DFT results

r2SCAN+rVV10 predicts that MgHgTe2 (Pmn21) has an electron effective mass of 0.12 electron masses.